Task: estimate the hybrid DFT (HSE06) result for interstitial O in amorphous In-Ga oxide (In:Ga = 1:5) (at a site where it rests at charge 0 as a peroxide ion, with O bonded to Ga at 1.95 Å, Ga at 1.98 Å, and O bonded to Ga at 1.92 Å, In at 2.58 Å) (remark: a learned potential made the glass; not checked against measurements, and a related check on crystals missed; the RPA puts such levels lower in energy; one site in one model).
Answer: (0/2-) defect level below the bottom of the conduction band 1.56 eV

Q: What does DFT (r2SCAN) give for O-site vacancy in 3:1 In:Ga amorphous oxide (cation atomic ratio) (mean of the values at the individual sites) (remark: a learned potential made the glass; not checked against measurements; the RPA puts such levels lower in energy; leaves out sites that trap nothing, so probably too deep for the whole film; some of its traps are shallow in r2SCAN, and may ionise in a larger cell)?
A: The (2+/0) defect level below the bottom of the conduction band is -0.57 eV, the (+2/0) charge transition level below the conduction band minimum, after any downhill hop in each charge state is -0.78 eV and the depth of the +2/0 charge-transition level below the conduction-band minimum, same site for both charge states is -0.35 eV.

Q: What does HSE06 (relaxed in HSE06) give for O-site vacancy in 1:3 In:Zn amorphous oxide (cation atomic ratio) (153-atom model no. 7) (remark: a learned potential made the glass; not checked against measurements; the RPA puts such levels lower in energy)?
A: The CTL (+2/0) depth from the CBM, most stable site at each charge is -0.32 eV.

Task: estimate the hybrid DFT (HSE06) result for N on O's site in amorphous In-Ga-Zn oxide (In:Ga:Zn = 2:3:1) (at an O site originally bonded to Ga at 1.86 Å, Ga at 2.06 Å, In at 2.20 Å, In at 2.23 Å) (remark: a learned potential made the glass; not checked against measurements, and a related check on crystals missed; a single hole may be bound too weakly; one site in one model).
Answer: donor ionization energy (1+/0) 0.89 eV, (0/1-) defect level below the bottom of the conduction band 1.50 eV, (1+/0) defect level above the top of the valence band 1.94 eV and acceptor ionization energy (0/1-) 1.33 eV

Q: What does DFT (r2SCAN) give for O at an interstitial site in amorphous In-Ga-Zn oxide (In:Ga:Zn = 10:1:1 at. ratio) (at a site where it rests at charge 0 as a peroxide ion, with O bonded to In at 2.24 Å, Ga at 2.26 Å, In at 2.27 Å, and O bonded to In at 2.14 Å, In at 2.29 Å) (remark: a learned potential made the glass; not checked against measurements, and a related check on crystals missed; the RPA puts such levels lower in energy; one site in one model)?
A: The (0/2-) defect level below the bottom of the conduction band is 0.30 eV.

Q: What does hybrid DFT (HSE06) give for substitutional Y on the N site (Y_N) in freestanding monolayer h-BN (remark: the conduction band edge is a weakly bound state; such values missed their lab check)?
A: The (2+/1+) defect level below the bottom of the conduction band is 6.12 eV.

Task: estimate the HSE06 (relaxed in HSE06) result for F_O in low-density a-InGaZnO4 (5.24 g/cm³) (original O-site coordination: Ga, Zn and In at 1.82, 1.90 and 2.11 Å, respectively) (remark: a learned potential made the glass; not checked against measurements; one site in one model).
Answer: (1+/1-) defect level below the bottom of the conduction band -0.19 eV

Task: estimate the hybrid DFT (HSE06) result for interstitial O2 in an amorphous In–Ga–Zn oxide with atomic ratio In:Ga:Zn = 3:1:2 (next to a cavity, relaxed structure at charge 0: triplet O2 bound to Zn through one O at 2.45 Å, second O not metal-bound) (remark: a learned potential made the glass; not checked against measurements, and a related check on crystals missed; one site in one model; includes a lasting rearrangement of the glass).
Answer: (0/1-) defect level below the bottom of the conduction band 0.23 eV and (1-/2-) defect level below the bottom of the conduction band 0.26 eV